When C3 Hf2 Ta1 in Immm, No. 71 is calculated with PET-OMAD-S (machine-learned potential), the E_form is -0.96 eV atom⁻¹. We ran SevenNet-0 (machine-learned potential) on Bi1 Ho1 Pt1 in P4_2/mmc, No. 131 and found that its atomic volume is 25.9 A^3/atom. We ran PBE on O6 Sc2 Sr1 Ti1 in R32, No. 155 and found that its density is 4.104 g/cm³, its mean nearest-neighbor separation is 1.976 Å, its unit cell dimension a is 5.601 Å, its cell parameter along the c axis is 14.36 Å and its ⟨d⟩ from the Ti site to its 3 NNs is 1.840 Å. When Na2H2OS in Pm is calculated with GW (G0W0@PBE), the calculated lowest direct bandgap is 5.341 eV.